DFT results

## amorphous Al$_2$O$_3$ on an amorphous InGaZnO$_4$ substrate, In atom (bonded to 5 O at 2.16 to 2.38 Å and 1 N at 2.21 Å; bonded to the added N; 1.0 Å into the amorphous InGaZnO4 from the interface) at an O vacancy with added NH (charge 0; 1.2 Å into the amorphous InGaZnO4 from the interface) in a stack
HSE06 ΔSCF results
remark: atoms' shifts narrowly missed their lab check; one small model of the interface
In 3d BE shift (reference: mean peak position inside the amorphous InGaZnO$_4$, defect absent): -0.27 eV